Relaxed structures from a DFT study of Al on Si's site at the perfect screw dislocation in SiC (F-43m)

They can include metastable forms and reference structures, such as a clean host or a free molecule. Learned potentials proposed many of the starting structures, and made any amorphous part.

The defect in the dipole's cell (AlC288Si287, charge +1), relaxed in r2SCAN:
576
Lattice="16.3671 -15.1168 1.5399 15.8743 15.1168 -1.5401 0 0 12.3218" pbc="T T T"
Si 23.153 7.872 -0.758
C 10.638 7.19 -0.559
C 21.358 7.274 -0.607
Si 10.64 5.305 -0.51
Si 12.419 7.83 -0.459
Si 19.549 10.428 -0.466
C 14.232 4.708 -0.376
C 19.575 4.762 -0.44
Si 16.003 5.361 -0.373
C 15.998 7.246 -0.409
Si 17.774 7.897 -0.442
C 12.416 9.715 -0.431
C 17.769 9.782 -0.402
Si 14.19 10.366 -0.365
Si 14.257 2.823 -0.264
C 14.171 12.251 -0.254
Si 15.936 12.911 -0.224
Si 12.616 0.278 -0.029
Si 17.865 0.34 -0.016
Si 31.369 0.307 0.003
C 15.881 14.796 -0.028
C 10.923 -0.393 0.053
C 21.461 -0.281 0.07
Si 4.426 0.369 0.067
C 19.78 -2.807 0.328
Si 10.877 -2.281 0.299
C 4.375 2.249 0.298
Si 27.699 2.781 0.315
Si 21.565 -2.188 0.413
C 25.911 2.114 0.401
C 9.128 -2.991 0.523
Si 6.148 2.868 0.506
Si 9.095 -4.818 0.598
C 6.143 4.755 0.587
C 23.4 -5.36 0.673
Si 24.063 5.353 0.681
C 24.063 7.235 0.728
C 7.284 -5.364 0.834
Si 7.937 5.339 0.821
C 7.94 7.23 0.779
Si 25.202 -4.786 0.888
C 25.204 -2.912 0.92
C 22.253 4.789 0.892
Si 9.732 7.834 0.939
Si 22.235 2.934 0.989
Si 20.459 7.912 0.976
C 20.46 9.799 1.026
Si 5.423 -2.136 1.141
C 8.272 -0.463 1.122
C 9.805 2.143 1.08
C 11.551 4.683 1.073
Si 13.328 5.328 1.138
Si 18.676 5.391 1.11
C 13.321 7.214 1.098
C 18.677 7.274 1.08
Si 15.097 7.863 1.131
Si 11.511 10.346 1.094
C 3.651 -2.798 1.196
Si 26.979 -2.267 1.187
C 20.479 2.251 1.223
Si 11.573 2.795 1.185
C 16.905 4.738 1.176
C 15.089 9.748 1.166
Si 16.864 10.399 1.165
C 15.159 2.193 1.314
Si 16.919 2.853 1.29
C 16.838 12.284 1.279
C 26.972 -0.385 1.399
Si 1.755 0.34 1.548
Si 9.948 0.266 1.467
Si 15.219 0.307 1.523
Si 28.711 0.275 1.512
Si 20.487 0.365 1.524
C 13.472 -0.352 1.565
C 5.321 -0.256 1.575
C 18.755 -0.295 1.559
C 15.419 -12.922 1.741
Si 17.183 -12.266 1.768
C 17.084 -2.836 1.78
Si 13.517 -2.237 1.754
Si 18.85 -2.185 1.806
C 28.613 2.159 1.796
Si 3.477 2.875 1.841
C 17.156 -10.38 1.877
Si 13.579 -9.794 1.911
Si 18.931 -9.736 1.941
Si 15.346 -7.259 1.92
C 15.335 -5.372 1.886
Si 17.109 -4.725 1.89
C 11.755 -2.889 1.855
C 11.795 -10.442 1.972
C 13.567 -7.906 1.952
C 18.923 -7.85 1.971
C 20.699 -5.329 2.025
Si 11.764 -4.773 1.958
Si 8.182 -2.249 2.009
Si 9.986 -7.284 2.116
Si 20.705 -7.216 2.069
C 9.985 -5.407 2.118
C 22.485 -2.817 2.051
Si 7 0.444 2.107
C 7.054 2.308 2.099
Si 24.964 2.818 2.078
C 24.982 4.708 2.144
Si 22.487 -4.713 2.151
Si 23.156 7.885 2.323
Si 6.378 -4.694 2.438
Si 24.293 -2.269 2.403
C 8.858 4.697 2.434
C 26.095 -5.395 2.478
C 6.387 -2.794 2.535
C 24.462 -0.488 2.487
C 23.153 2.397 2.463
Si 8.859 2.804 2.499
Si 21.353 5.41 2.484
C 10.636 7.207 2.516
C 21.36 7.285 2.481
C 19.576 4.769 2.641
Si 10.643 5.316 2.567
Si 12.419 7.839 2.618
Si 17.775 7.893 2.638
C 12.411 9.725 2.644
Si 19.549 10.421 2.614
C 27.86 -2.886 2.74
C 14.23 4.703 2.704
Si 16.003 5.357 2.707
C 15.998 7.242 2.67
C 17.769 9.777 2.677
Si 14.187 10.37 2.713
Si 2.729 -2.175 2.803
Si 29.63 -2.237 2.841
Al 22.995 0.521 2.779
C 12.48 2.159 2.788
Si 14.25 2.815 2.817
Si 19.573 2.889 2.756
C 14.162 12.257 2.822
C 17.819 2.226 2.851
Si 15.93 12.912 2.854
C 29.582 -0.352 3.037
Si 26.041 0.252 2.987
C 10.732 -0.377 3.139
C 2.633 -0.293 3.054
C 16.121 -0.324 3.092
C 21.317 -0.305 3.129
Si 12.532 0.278 3.054
Si 17.859 0.339 3.062
Si 31.341 0.306 3.083
Si 4.368 0.359 3.139
C 15.868 14.797 3.052
C 18.078 -12.891 3.288
Si 14.509 -12.299 3.314
C 14.419 -2.867 3.31
Si 16.179 -2.211 3.284
C 14.48 -10.412 3.427
Si 16.256 -9.763 3.425
Si 14.438 -4.753 3.418
C 19.762 -2.82 3.411
Si 10.835 -2.252 3.379
C 4.373 2.25 3.379
Si 27.691 2.789 3.394
C 19.829 -10.357 3.49
C 16.244 -7.876 3.461
Si 12.671 -7.284 3.51
Si 18.022 -7.232 3.494
C 12.666 -5.4 3.484
C 18.01 -5.345 3.457
Si 19.788 -4.705 3.522
Si 21.534 -2.158 3.474
C 25.908 2.132 3.481
Si 10.896 -9.802 3.557
Si 21.609 -9.727 3.632
C 10.891 -7.922 3.609
C 21.607 -7.843 3.643
C 9.047 -2.82 3.599
Si 6.137 2.923 3.596
Si 9.066 -4.741 3.676
C 6.139 4.784 3.674
Si 23.399 -7.242 3.803
C 23.396 -5.351 3.756
Si 24.061 5.352 3.757
C 24.063 7.235 3.807
C 7.28 -5.344 3.916
Si 7.941 5.346 3.902
C 7.942 7.236 3.858
Si 25.19 -4.76 3.985
C 25.184 -2.881 4.045
Si 22.232 2.938 4.04
C 22.251 4.796 3.998
Si 9.733 7.839 4.019
Si 20.456 7.911 4.061
C 20.454 9.792 4.111
Si 5.425 -2.158 4.218
C 9.786 2.116 4.182
C 11.546 4.673 4.15
Si 13.326 5.323 4.217
Si 18.675 5.391 4.191
C 13.32 7.212 4.173
C 18.675 7.272 4.162
Si 15.098 7.862 4.209
C 15.091 9.748 4.241
Si 11.512 10.35 4.175
Si 16.866 10.401 4.243
C 3.652 -2.81 4.274
Si 26.957 -2.255 4.283
C 20.474 2.265 4.302
Si 11.564 2.78 4.271
C 16.905 4.738 4.257
C 15.16 2.192 4.393
Si 16.919 2.853 4.369
C 16.842 12.287 4.353
C 26.92 -0.373 4.53
C 13.471 -0.356 4.615
C 5.262 -0.292 4.631
Si 1.751 0.339 4.636
Si 15.216 0.306 4.587
Si 28.678 0.278 4.613
Si 6.982 0.416 4.623
Si 20.454 0.38 4.568
C 18.733 -0.291 4.657
Si 9.902 0.241 4.725
C 15.41 -12.924 4.82
Si 17.178 -12.269 4.847
Si 13.513 -2.241 4.823
C 11.751 -2.896 4.912
C 17.08 -2.835 4.865
Si 18.843 -2.181 4.884
C 28.606 2.163 4.877
Si 3.475 2.874 4.923
C 17.155 -10.382 4.957
Si 13.578 -9.792 4.992
Si 18.931 -9.737 5.022
C 13.567 -7.905 5.035
Si 15.346 -7.258 5.002
C 15.334 -5.371 4.97
Si 11.763 -4.777 5.026
Si 17.108 -4.724 4.971
C 11.796 -10.437 5.054
C 18.924 -7.85 5.051
Si 20.707 -7.217 5.15
C 20.7 -5.326 5.106
C 22.483 -2.803 5.14
Si 24.988 2.796 5.139
Si 9.985 -7.285 5.176
C 9.983 -5.408 5.167
Si 22.487 -4.705 5.232
C 7.044 2.239 5.156
C 24.971 4.688 5.225
Si 8.176 -2.301 5.266
Si 23.153 7.874 5.406
Si 6.368 -4.708 5.528
C 23.15 2.281 5.53
C 8.849 4.689 5.511
C 26.096 -5.389 5.564
C 6.369 -2.822 5.638
Si 24.28 -2.276 5.566
C 8.266 -0.472 5.609
Si 8.839 2.796 5.576
Si 10.641 5.305 5.643
Si 21.35 5.413 5.568
C 10.639 7.191 5.589
C 21.357 7.283 5.567
C 19.574 4.771 5.726
Si 12.42 7.832 5.694
Si 17.776 7.896 5.719
C 12.418 9.719 5.718
Si 19.551 10.428 5.695
C 27.861 -2.881 5.824
Si 19.571 2.893 5.835
C 14.234 4.708 5.783
Si 16.005 5.361 5.787
C 15.999 7.246 5.75
C 17.77 9.782 5.758
Si 14.192 10.368 5.789
Si 2.735 -2.17 5.88
Si 29.63 -2.235 5.922
Si 22.995 0.505 5.921
C 12.499 2.162 5.869
C 17.818 2.229 5.936
Si 14.258 2.822 5.897
C 14.174 12.254 5.895
Si 15.938 12.912 5.929
C 24.392 -0.481 5.96
C 2.663 -0.287 6.135
C 29.573 -0.349 6.124
Si 12.617 0.278 6.133
Si 17.846 0.342 6.148
C 15.879 14.797 6.119
C 10.925 -0.394 6.215
C 16.102 -0.321 6.18
C 21.369 -0.263 6.177
Si 26.045 0.269 6.151
Si 31.335 0.307 6.163
Si 4.425 0.368 6.226
C 18.074 -12.892 6.368
Si 14.505 -12.299 6.394
C 14.408 -2.862 6.392
Si 16.171 -2.208 6.366
C 14.48 -10.412 6.507
Si 16.257 -9.762 6.505
C 16.246 -7.875 6.542
C 18.016 -5.339 6.537
Si 14.433 -4.75 6.499
C 19.771 -2.803 6.493
Si 10.878 -2.281 6.46
C 4.375 2.247 6.458
Si 27.702 2.795 6.475
C 19.828 -10.357 6.571
Si 10.892 -9.802 6.636
Si 12.667 -7.281 6.59
Si 18.025 -7.229 6.574
C 12.657 -5.395 6.565
Si 19.795 -4.699 6.602
Si 21.546 -2.161 6.563
C 25.917 2.142 6.569
Si 21.607 -9.722 6.722
C 10.88 -7.914 6.69
C 21.608 -7.84 6.728
C 9.129 -2.991 6.684
Si 6.147 2.866 6.666
C 6.143 4.752 6.747
C 23.403 -5.349 6.838
Si 9.096 -4.818 6.759
Si 24.068 5.344 6.839
Si 23.401 -7.243 6.885
C 7.943 7.222 6.937
C 24.065 7.227 6.89
C 7.285 -5.362 6.997
Si 7.937 5.334 6.981
Si 25.202 -4.774 7.085
Si 22.229 2.926 7.131
C 22.261 4.776 7.068
Si 9.742 7.811 7.094
Si 20.459 7.914 7.143
C 25.2 -2.887 7.173
C 9.805 2.142 7.24
C 11.551 4.681 7.229
C 18.676 7.276 7.244
C 20.459 9.8 7.191
Si 5.424 -2.136 7.301
C 8.273 -0.464 7.283
Si 11.574 2.794 7.343
C 16.904 4.741 7.34
Si 13.327 5.327 7.296
Si 18.675 5.394 7.274
C 13.321 7.213 7.253
Si 15.097 7.863 7.289
C 15.09 9.748 7.322
Si 11.525 10.332 7.251
Si 16.865 10.4 7.324
C 3.652 -2.799 7.356
Si 26.974 -2.263 7.378
C 20.48 2.265 7.387
C 16.84 12.286 7.434
C 15.161 2.195 7.479
Si 16.92 2.856 7.455
Si 9.948 0.265 7.628
C 13.472 -0.351 7.732
C 26.923 -0.374 7.656
C 5.322 -0.257 7.733
C 18.762 -0.289 7.732
Si 1.754 0.34 7.701
Si 15.22 0.309 7.692
Si 28.692 0.28 7.712
Si 20.478 0.39 7.656
C 15.408 -12.923 7.9
Si 17.177 -12.268 7.927
C 17.085 -2.832 7.943
Si 13.517 -2.237 7.917
C 17.154 -10.38 8.037
C 15.336 -5.369 8.048
C 11.755 -2.89 8.017
Si 18.848 -2.18 7.966
C 28.612 2.165 7.961
Si 3.476 2.874 8
C 11.797 -10.435 8.133
Si 13.58 -9.79 8.071
Si 18.931 -9.736 8.102
C 13.568 -7.904 8.113
C 18.925 -7.847 8.131
Si 15.347 -7.257 8.081
Si 11.764 -4.774 8.119
Si 17.11 -4.722 8.05
Si 20.709 -7.212 8.231
C 20.707 -5.318 8.187
C 22.51 -2.79 8.23
Si 8.182 -2.25 8.17
Si 25.017 2.798 8.222
Si 9.986 -7.287 8.275
C 9.985 -5.41 8.279
Si 22.501 -4.708 8.316
Si 7 0.443 8.267
C 7.054 2.306 8.259
C 24.978 4.684 8.309
Si 23.157 7.879 8.484
C 26.117 -5.435 8.634
Si 6.377 -4.694 8.6
C 23.188 2.246 8.577
C 8.858 4.692 8.594
Si 21.357 5.397 8.648
C 21.363 7.275 8.645
C 6.387 -2.795 8.697
Si 24.322 -2.288 8.723
Si 8.858 2.801 8.659
Si 10.646 5.305 8.727
C 10.642 7.188 8.676
C 19.578 4.768 8.807
C 15.995 7.245 8.831
Si 12.422 7.829 8.778
Si 17.772 7.895 8.8
C 12.42 9.714 8.803
C 17.767 9.78 8.839
Si 19.547 10.424 8.776
C 27.892 -2.898 8.896
Si 23.08 0.455 8.915
C 12.479 2.16 8.95
Si 19.578 2.893 8.923
C 14.227 4.705 8.865
Si 16 5.359 8.869
Si 14.194 10.367 8.873
Si 2.731 -2.174 8.96
Si 29.654 -2.239 8.997
C 17.827 2.23 9.018
Si 14.249 2.817 8.979
C 14.178 12.253 8.98
Si 15.941 12.913 9.013
C 29.621 -0.352 9.193
C 2.635 -0.292 9.208
Si 12.531 0.279 9.217
Si 17.878 0.345 9.234
Si 31.365 0.308 9.236
C 15.889 14.798 9.207
C 10.731 -0.377 9.301
C 16.136 -0.32 9.262
C 21.44 -0.263 9.252
Si 26.118 0.268 9.29
Si 4.369 0.359 9.297
C 18.077 -12.891 9.445
Si 16.183 -2.208 9.448
Si 14.511 -12.297 9.476
C 14.422 -2.865 9.473
Si 10.834 -2.253 9.541
C 4.373 2.249 9.538
C 14.481 -10.41 9.588
C 19.828 -10.359 9.65
Si 16.258 -9.761 9.586
C 16.246 -7.873 9.622
C 12.666 -5.401 9.645
C 18.016 -5.338 9.617
Si 14.439 -4.751 9.58
C 19.774 -2.802 9.571
Si 21.549 -2.175 9.649
C 24.44 -0.483 9.63
Si 27.716 2.8 9.565
Si 10.9 -9.807 9.72
Si 12.672 -7.284 9.671
Si 18.025 -7.229 9.655
Si 19.796 -4.701 9.683
C 25.936 2.144 9.659
Si 21.608 -9.731 9.792
C 10.889 -7.927 9.771
C 21.607 -7.848 9.803
Si 9.066 -4.744 9.836
C 9.046 -2.822 9.76
Si 6.137 2.921 9.756
C 6.138 4.78 9.834
C 23.408 -5.369 9.915
Si 24.07 5.341 9.918
Si 23.401 -7.257 9.962
C 7.944 7.224 10.02
C 24.063 7.225 9.966
C 7.28 -5.348 10.077
Si 25.226 -4.841 10.144
C 22.272 4.743 10.141
Si 7.941 5.339 10.063
C 25.261 -3.007 10.208
Si 22.246 2.877 10.238
Si 9.742 7.81 10.184
Si 20.454 7.91 10.219
C 9.785 2.115 10.343
C 11.544 4.672 10.315
C 13.318 7.21 10.338
C 18.673 7.272 10.323
C 20.452 9.792 10.27
Si 11.525 10.327 10.338
C 3.65 -2.808 10.436
Si 27.017 -2.292 10.446
Si 5.424 -2.157 10.38
Si 11.563 2.78 10.434
C 16.903 4.739 10.418
Si 13.324 5.323 10.38
Si 18.673 5.391 10.354
Si 15.096 7.862 10.372
C 15.09 9.748 10.406
Si 16.865 10.402 10.406
C 20.49 2.253 10.468
Si 16.919 2.855 10.532
C 16.842 12.288 10.519
C 15.16 2.194 10.554
C 27.066 -0.397 10.701
Si 15.219 0.308 10.75
C 13.473 -0.354 10.776
C 5.261 -0.291 10.791
C 18.8 -0.289 10.819
Si 1.763 0.341 10.794
Si 28.765 0.276 10.782
Si 6.981 0.416 10.784
Si 20.537 0.386 10.755
Si 9.9 0.24 10.886
C 15.418 -12.922 10.98
Si 17.183 -12.267 11.007
C 17.091 -2.829 11.026
Si 13.514 -2.24 10.984
C 28.629 2.161 11.041
C 17.156 -10.38 11.117
C 15.338 -5.368 11.13
Si 17.113 -4.72 11.133
C 11.751 -2.896 11.074
Si 18.859 -2.181 11.053
Si 3.477 2.875 11.084
C 11.802 -10.432 11.219
Si 13.584 -9.787 11.155
Si 18.932 -9.737 11.182
C 13.569 -7.901 11.196
C 18.924 -7.851 11.211
Si 15.349 -7.255 11.163
Si 11.762 -4.778 11.187
Si 9.984 -7.288 11.338
Si 20.706 -7.222 11.31
C 9.982 -5.41 11.328
C 20.7 -5.333 11.264
C 22.492 -2.831 11.29
C 24.425 -0.511 11.293
C 7.043 2.239 11.318
Si 24.995 2.807 11.316
Si 22.49 -4.73 11.39
Si 8.175 -2.301 11.427
C 24.975 4.693 11.391
Si 24.316 -2.349 11.632
C 26.116 -5.438 11.726
Si 6.367 -4.708 11.687
C 23.18 2.234 11.719
Si 8.838 2.795 11.738
C 8.848 4.689 11.675
Si 21.351 5.4 11.721
C 6.368 -2.822 11.798
C 8.265 -0.472 11.77
C 27.893 -2.908 11.986
Si 2.735 -2.168 12.044
C 12.497 2.163 12.031
Si 19.576 2.884 12.006
Si 29.654 -2.242 12.084
C 17.82 2.225 12.092
Si 26.07 0.233 12.203
Si 23.146 0.434 12.163
C 29.636 -0.356 12.283
C 2.664 -0.285 12.3
C 16.114 -0.32 12.332
C 18.079 -12.89 12.528
Si 16.176 -2.208 12.526
Si 14.52 -12.295 12.558
C 14.411 -2.861 12.551
C 14.485 -10.409 12.668
C 19.829 -10.358 12.732
Si 16.26 -9.761 12.667
C 16.247 -7.874 12.702
Si 18.026 -7.23 12.735
C 12.658 -5.394 12.726
C 18.016 -5.34 12.697
Si 14.434 -4.749 12.66
Si 10.895 -9.8 12.802
Si 12.668 -7.28 12.752
Si 19.796 -4.704 12.763
Si 21.607 -9.724 12.882
C 10.881 -7.912 12.852
C 21.606 -7.843 12.888
Si 23.4 -7.25 13.044
